compound	symmetry	case	method	remark	result	measured
AsGaInSb	P4mm	-	r2SCAN	-	density of states within about 0.2 eV of the Fermi energy 0.342 states/eV per atom; average band velocity magnitude at EF 8.461 10⁵ m/s	-
intermetallic BaIn6AlGa	P4mm	-	PBEsol	-	crystal density 6.636 g/cm^3; mean nearest-neighbor separation 2.956 Å; a 4.608 Å; c lattice constant 10.88 Å; average distance from Ga to its 5 nearest neighbors 2.814 Å; average distance from Al to its 5 nearest neighbors 2.800 Å	-
BaIrGe	P4/nmm	(100) surface, 8.4 Å film	PBEsol	doubtful	density of states within about 0.2 eV of the Fermi energy 0.500 states/eV per atom	-
Mg2SeTe	I-42d	(110) surface, 4.4 Å film	optB86b-vdW	-	E_vac − E_VBM 6.21 eV	-
α-thorium chloride	-	(100) face, 12.9-Å-thick slab	r2SCAN+D4	-	surface energy per unit area 0.25 J/m2	-
AsGa2Sb	P1	-	r2SCAN+rVV10	-	computed widest band gap in the vicinity of the Fermi level 0.406 eV; computed occupied-unoccupied gap 0.406 eV	GaAs0.5Sb0.5 (alloy, F-43m): band gap = 0.81 eV
tungsten molybdenum vanadium selenide (W2MoVSe8)	Pmm2	substitutional antimony on the tungsten site (site 2 of 2), sublattice concentration 1/4	r2SCAN+rVV10	-	energy of substitution 4.46 eV	-
InAl2Sb3	Cc	-	r2SCAN+D3(BJ)	-	ΔHf -0.22 eV/atom	-
titanium gallium aluminum nitride (Ti4GaAlN2)	P-6m2	neutral aluminum vacancy defect, calculated in a cell of 32 atoms	PBEsol	-	density of states within about 0.4 eV of the Fermi energy 0.535 states/eV per atom	-
ScZrRuIn	P4mm	(110) surface, 11.4 Å film	LDA	-	computed energy band gap 0.00 eV	-
Ag2CdS3SeSi	Cm	(010) face, 11.7-Å-thick slab	HSE06	-	E_vac − E_VBM 6.49 eV	-
hafnium zirconium gallium antimonide (Hf3Zr7Ga3Sb3)	P-62m	-	PBEsol	-	density of states within about 0.4 eV of the Fermi energy 0.604 states/eV per atom	-
tantalum aluminum boride (TaAlB)	Cmcm	(001) face, 4.6-Å-thick slab	PBEsol	doubtful	density of states within about 0.2 eV of the Fermi energy 0.428 states/eV per atom	-
Ga2SSe	Pmn2_1	substitutional arsenic on the selenium site (site 1 of 2), sublattice concentration 1/8	r2SCAN+D3(BJ)	doubtful	net spin magnetization integrated over the cell 0.222 Bohr magnetons; maximum site-projected spin moment 0.045 Bohr magnetons	-
intermetallic Fe4PdNi5	Pmmm	-	PBEsol+SOC	-	density of states within about 0.4 eV of the Fermi energy 0.898 states/eV per atom; maximum site-projected spin moment 2.717 Bohr magnetons; highest atom-resolved orbital moment mL in absolute value 0.054 Bohr magnetons	-
strontium lead tin oxide (SrPbSn2O6)	Imm2	-	PBEsol	-	computed widest band gap in the vicinity of the Fermi level 1.451 eV; computed occupied-unoccupied gap 1.451 eV	-
Sn6Ge5Si5	P3m1	Al substituting for Ge (site 1 of 5), 1 in 15	r2SCAN	-	a 4.185 Å; c lattice constant 27.72 Å; mean distance between the dopant and its 4 nearest neighbours 2.569 Å; volumetric strain based on volume per atom 0.099 %	-
intermetallic Sc2RuIr	-	(110) thin film, thickness of about 9 Å, with substitution of the outermost Ir by Pt	BEEF-vdW	-	WF 4.31 eV	-
full-Heusler MgPd2Sb	-	substitutional bismuth on the antimony site, sublattice concentration 1/8	SevenNet-0 (machine-learned potential)	-	energy of substitution 0.52 eV	-
CrRuFeGe	R3m	In substituting for Ge, 1 in 8	PBEsol	doubtful	net spin magnetization integrated over the cell 0.165 Bohr magnetons; maximum site-projected spin moment 2.027 Bohr magnetons	-
cesium silver bromide (CsAgBr2)	P4/nmm	-	PET-MAD-S 1.6 (machine-learned potential)	-	ΔHf -1.36 eV/atom	-
intermetallic MgTiZn2	Fm-3m	-	r2SCAN+D3(BJ)	-	ΔHf -0.13 eV/atom	-
Al7P6As	Imm2	neutral Al-on-P antisite (site 2 of 3), 28-atom cell	SCAN+rVV10	doubtful: the moment doesn't fit the electron count, so bands are partly filled on this k-mesh	computed occupied-unoccupied gap 0.000 eV	-
LaYRuCu	F-43m	-	r2SCAN	-	volume 21.6 Å³ per atom	-
cadmium zinc telluride (Cd4ZnTe5)	Cm	neutral cadmium vacancy defect (site 4 of 4), 30-atom supercell, elemental reference states	HSE06	doubtful: it includes the strain energy of another functional's geometry	formation energy 3.47 eV	-
C2Mo3N2Ti	P-6m2	neutral molybdenum vacancy defect (next to 6 N), 32-atom supercell, elemental reference states	rMS-RPBEl	doubtful: it includes the strain energy of another functional's geometry	formation energy 3.46 eV	-
Cd3S2Te	Imm2	(100) surface, 6.4 Å film	PBEsol	-	electron affinity 3.98 eV	-
S2SeTe2Zn5	R3m	(11-20) face, 4.0-Å-thick slab	r2SCAN+SOC	doubtful: it includes the strain energy of another functional's geometry	surface energy per unit area 0.24 J/m2	-
cesium hexachloroselenate(IV) (Cs2SeCl6)	Fm-3m	(110) face, 3.6-Å-thick slab	HSE06	-	surface energy per unit area 0.11 J/m2	-
intermetallic MgYAuAg	F-43m	(110) face, 9.7-Å-thick slab	PBEsol	-	mean nearest-neighbor separation 2.856 Å; height difference between the highest and lowest nuclei in the film 7.404 Å; shortest nearest-neighbor distance 2.787 Å	-
TiSn2PtS8	P2/m	neutral S vacancy (next to 1 Pt and 2 Sn), 24-atom cell	r2SCAN+D3(BJ)	-	average nearest-neighbor outward relaxation at the defect site 0.098 Å; maximum host-atom displacement 0.470 Å	-
intermetallic MgLaSn	P4/nmm	neutral magnesium antisite on the tin site, 24-atom supercell, elemental reference states	PBEsol	-	formation energy 2.07 eV	-